amorphous SiO2 with 4.1 OH per nm², HfCl4 adsorbed on a full inhibitor layer of methanesulfonic acid (bound by MeSO3H + OH* → CH3SO3* + H2O; 3.4 per nm²), less one molecule per cell,, 1.45 nm² cell, gas at 10 Pa by transition-state theory on ωB97M-V//r2SCAN+rVV10 (remark: not checked against measurements; one patch of a glass that a learned potential made; the slab has a lower form; with estimated vibrations) -> log10 θ$_{mol}$,eq (fractional, non-reactive) at 250 °C -0.4